| crystal | symmetry | case | method | remark | net spin on all the Ca atoms [electrons] | net spin on all the In atoms [electrons] | net spin on all the O atoms [electrons] |
|---|---|---|---|---|---|---|---|
| bixbyite In2O3 | Ia-3, no. 206 | Ca_In center, S = 1/2 center of charge 0 and roughly C1 symmetry, on the In site coordinated by 6 O at 2.18 Å on average | HSE06 | a lower, rearranged state exists | 0.00 | -0.03 | 1.03 |